1. α-cristobalite SiO2(101) with 4.9 single silanols per nm², etch step (*NH)2(*O)SiF + H2O(g) → (*NH)2SiF(OH) + *OH (H2O breaking the Si-O back bond; NH in place of two of the site's O neighbours), 1.63 nm² cell: rev-vdW-DF2//r2SCAN+rVV10 (remark: r2SCAN+rVV10 missed its lab check on barriers) E(TS) − E(adsorbed reactants) 1.84 eV, barrier height relative to the separated reactants 1.18 eV, backward barrier 1.00 eV
2. 2×1-reconstructed Si(001) with rebonded SB steps, otherwise H-terminated, reaction SiHCl3(g) → SiHCl2* + Cl* (dissociative adsorption) at two neighbouring rebonded atoms at a step's foot (bare Ge and bare Ge), A = 4.73 nm² per surface cell: rev-vdW-DF2//r2SCAN+rVV10 (remark: not checked against measurements) reactant adsorption energy (negative if bound) -0.41 eV, reaction energy ΔE, separated reactants → product -1.76 eV
3. Cu in #225, brittle cleavage along a (111) sheet of Cd solutes occupying Cu lattice sites, cadmium sheet concentration 4.52/nm², equivalent to 1 in every 4 primitive planar cells, neutral supercell, split at an interlayer distance of 2.06 Å: RPBE on rescaled r2SCAN geometries (remark: the same calculation in r2SCAN missed its lab check) relaxed ΔW_sep per Cd atom (bulk-to-surface E_seg, negative if embrittling) -0.92 eV, relaxed (W_sep − W_sep,pure)/W_sep,pure -28.4 %
4. clean W(110) surface, reaction Mo(cht)(CO)3 → C10H7MoO3* + H* (by C-H scission; Mo(cht)(CO)3 = tricarbonyl(cycloheptatriene)molybdenum) at a full inhibitor layer of acetic acid (bound by AcOH → C2H3O2* + ½ H2; 7.4 per nm²), A = 1.48 nm² per cell: rev-vdW-DF2//r2SCAN+rVV10 (remark: not checked against measurements; from a constrained structure, not a true saddle; the inhibitors move aside, over an unknown barrier) TS energy relative to separated reactants 6.96 eV, E_TS − E_IS, with the adsorbed state as initial state (IS) 7.53 eV, shift of the transition-state energy by the inhibitor, inhibited less uninhibited surface, each at its best site 12.21 eV
5. beta-Ga2O3 in #12, substitutional aluminum on the gallium site neighboring an oxygen interstitial, global-minimum configuration found for each charge state: DFT-HSE06 (remark: not checked against measurements) relaxation volume ΔV_rel of the +1 charge state, Fermi energy at the valence band edge 6.0 Å^3, relaxation volume in charge state +1 with the Fermi level at the conduction band minimum 13.4 Å^3
6. chlorinated monoclinic HfO2(-111), with 9.2 Cl per nm², reaction Hf(C2H5)3* + Cl* + C2H6(g) → Hf(C2H5)4* + HCl(g) at a top Hf atom (originally bonded to 4 O and 3 Cl), 1.31 nm² cell: r2SCAN+rVV10 (remark: not checked against measurements; includes the strain of a crowded layer; may include a rearrangement of the surface) reaction energy for uptake of the ligand 2.71 eV
7. bare wurtzite ZnO(10-10), ordered monolayer of the phosphonic acid C12H27O3P (R-PO(OH)2 → RPO3H* + H*, R = dodecyl, H* on a surface anion), packing density 2.39 molecules/nm², 2 per supercell: rev-vdW-DF2 (remark: this kind of calculation missed its lab check; such tilts were far too large) average angle between the molecular tails and the surface normal 65 deg
8. wurtzite-type AlN with calcium substituted on 8.33% and tin on 8.33% of the cation sites, zero stress, one Al40Ca4Sn4N48 special quasirandom structure (SQS): DFT (LDA) (remark: the same calculation in r2SCAN+rVV10 missed its lab check) thickness coupling coefficient kt² 8.4 %
9. hydrogenated amorphous silicon carbide (SiC:H) with 42% H (modelled as Si40C44H60), reaction Si-C + H2O → Si-OH + H-C of one molecule with one Si-C bond, mean over 3 typical bonds: PBE0-D3(BJ) on r2SCAN+rVV10 geometries (remark: barely checked against measurements; the glass is a bond-switching model; probably about 0.2 eV too low, to judge by coupled cluster on molecules) TS energy (relative to the isolated molecule and bare glass) 2.67 eV, reaction barrier measured from the molecule's most stable state beside the bond 2.93 eV
10. neutral aqueous hydrolysis of GeH3–SnH3 (a cluster mimicking GeSn) at the Ge–Sn bond, model with 3 extra explicit waters, reacting directly in pure water without forming an adduct: PBE0-D3(BJ)/SMD//B3LYP-D4 (remark: this method missed its lab check; no saddle was found, so a constrained structure stands in for it; a structure keeps a stray imaginary mode) G_rel of the first TS (Ge-O forming, Ge-Sn breaking) at 25 °C, referenced to the free reactants 135.4 kJ mol⁻¹
11. gas-phase ion-pair formation e⁻ + Ir(MeCp)(C2H4)2 → Ir(C2H4)2⁺ + MeCp⁻ + e⁻: ωB97M-V//ωB97X-D3(BJ) (remark: not checked against measurements; a ground state's spin is unsure) thermochemical threshold at 0 K 9.72 eV
12. the reaction Al(Me-amd)(CH3)2* → Al(CH3)2* + Me-amd* on Al/Ir-terminated IrAl(110), Me-amd: N,N'-dimethylacetamidinate: harmonic transition-state theory on optB88-vdW//rev-vdW-DF2 (remark: the same calculation in rev-vdW-DF2 missed its lab check on barriers) base-10 logarithm of the forward reaction rate constant in s⁻¹ at 200 °C 12.2, base-10 logarithm of the forward reaction rate constant in s⁻¹ at 300 °C 12.5, base-10 logarithm of the forward reaction rate constant in s⁻¹ at 400 °C 12.7, log10 k_b (s⁻¹ per site, unit coverages) at 300 °C 13.0, base-10 logarithm of the reactive sticking coefficient at 300 °C 0.0
13. a-Y2O3/a-SiO2 stack, Si atom (bonded to 4 O at 1.59 to 1.62 Å; 6.0 Å into the amorphous SiO2 from the interface) in a stack: DFT-HSE06 (remark: one small model of the interface) ground-state intrinsic atomic orbital charge q_IAO of Si 1.85 e
14. hydroxylated α-Al2O3(0001), with 15.3 bridging OH per nm², C atom (in C6H16HfN2; bonded to 2 H, N and C; C-N 1.45 Å, C-C 1.53 Å) of the adsorbed product of the step O-H* + O-Hf(NEtMe)3* → (O)2Hf(NEtMe)2* + HNEtMe (earlier: Hf(NEtMe)4 binds at O-H and loses NEtMe as HNEtMe), coverage 0.73 per nm²: r2SCAN ΔSCF on r2SCAN+rVV10 geometries (remark: its lab check passed, but had no case like this; the product may have lower forms) C 1s XPS binding energy referred to the vacuum level of the surface before adsorption and calibrated to a single measured peak 289.99 eV
15. zinc-blende GaAs in #216, fluorine in an interstitial position, chemical potentials referenced to the elemental phases: rev-vdW-DF2 with HSE06 band edges (remark: a lower state may be missing; not checked against measurements) defect formation energy with E_F halfway between the VBM and CBM -2.19 eV, lowest-formation-energy charge state at midgap -1 e
16. cubic BAs, substitutional nitrogen on the arsenic site, defect conc. 1E20/cm³, charge 0: HSE06 (partly with r2SCAN force constants) + T-matrix and Boltzmann transport (remark: the same calculation in r2SCAN missed its lab check) lattice thermal conductivity reduction at 300 K 86 %, defect contribution to the thermal resistivity at 300 K 3.6 m K/kW